Computed values

InGaPSb [P3m1] by PET-OMat-S (machine-learned potential) → formation enthalpy -0.2 eV/atom
zinc indium selenide ZnIn₂Se₄ [No. 227] by DFT-r2SCAN → formation enthalpy -0.7 eV/atom